Simulation summary

a calculation of masses (PBEsol's bands fitted to HSE06's, with spin-orbit coupling) gives lead diiodide (PbI₂) (P6₃/mmc) (carriers: holes) an assured HSE06 complexity factor for holes of 0.8 and a smallest HSE06-calculated vertical energy distance from the hole band to the next band near the VB edge of 0.33 eV.
a calculation of masses (PBEsol's bands fitted to HSE06's, with spin-orbit coupling) gives CuInGeSe₄ (I4̄) (carriers: holes) an assured HSE06 complexity factor for holes of 1.3 and a smallest HSE06-calculated vertical energy distance from the hole band to the next band near the VB edge of 0.00 eV.